Formula; Case; Method; Remark; Segregation energy relative to a substitutional site in bulk Mo (negative = favorable segregation) [eV]
zinc at the Σ11 (113)[11̄0] symmetric tilt boundary of body-centered cubic Mo; solute at the most compressed Mo site of the GB, 1 atom per 0.99 nm²; r2SCAN; this method missed its lab check; -0.72